Calculated properties

C1 N1 Ti2 in No. 166, (11-20) facet, 6.1-Å-thick slab by DFT-PBE → work function 3.70 eV
TaWCo4 in P-6m2, Fe substituting for Co (site 3 of 3), 12.5% Fe by DFT-PBEsol → density of states within about 0.4 eV of the Fermi energy 1.368 states/eV per atom, near-EF spin polarization 0.60 %, M_tot per cell 1.692 μB, max. atomic spin moment ms 1.138 μB
Co1 Ge2 Pd1 in No. 31, (100) facet, 6.8-Å-thick slab by DFT-PBE → density of states within about 0.2 eV of the Fermi energy 0.584 states/eV per atom
α-HAlO2, (010) facet, 4.3-Å-thick slab by WC → EA 4.57 eV